According to r2SCAN+rVV10, MgTl2GeCl6 (space group R-3, rhombohedral) has an electron mass m* in the basal (ab) plane of 0.60 m0 and an electron mass parallel to the c-axis of 0.56 m0.
At the DFT (r2SCAN) level, gallium niobate (GaNbO4) (space group I41md, tetragonal) shows an electron effective mass m* of 1.20 m0.
At the r2SCAN shifted to the HSE06 gap level, Al3O3N (space group Pnma) shows a direct absorption edge (α = 1 μm⁻¹) of 6.26 eV, a calculated blueshift of the absorption onset from the bandgap of 0.36 eV, a direct absorption edge (α = 10 μm⁻¹) of 7.43 eV, a 589 nm absorption coefficient due to k-conserving transitions of 0.00 per μm and a theoretical maximum power conversion efficiency of a 0.5 μm thick solar cell from direct absorption of 0.0 %.
According to DFT (r2SCAN), Zn3NiY10 (space group P63/mmc, hexagonal) has an Y 4d partial density of states at the Fermi level per eV per Y atom of 0.61, a Ni 3d partial density of states at the Fermi level per eV per Ni atom of 0.099 and a Zn 3d partial density of states at the Fermi level per eV per Zn atom of 0.010.
According to r2SCAN+rVV10, PrCeNa2Se4 (space group P2/m, monoclinic) has a b-axis electron effective mass of 0.64 m0, an electron effective mass at 15° from the normal to the bc plane of 0.72 m0 and a me* at 15° from c of 0.76 m0.
According to r2SCAN+U, NpYLi2F8 (space group I-4, tetragonal) has a number of 4d electrons per yttrium atom in filled states of 0.9, a barycentre of the filled part of the Y 4d band referenced to the valence band edge Ev of -6.68 eV, a number of 6d electrons per neptunium atom in filled states of 0.9, a barycentre of the filled part of the Np 6d band referenced to the valence band edge Ev of -6.65 eV, a number of 5f electrons per neptunium atom in filled states of 4.2 and a barycentre of the filled part of the Np 5f band referenced to the valence band edge Ev of -0.12 eV.
According to r2SCAN+U, nickel gallate (NiGa2O4) (space group Imma, orthorhombic) has an elastic tensor component C44 of 121 GPa, an elastic tensor component C55 of 112 GPa and an elastic tensor component C66 of 67.2 GPa.
According to DFT (r2SCAN), KPuN2 (space group R-3m) has a μ0M of 0.52 T and a spin polarization of the density of states at the Fermi level of 100 %.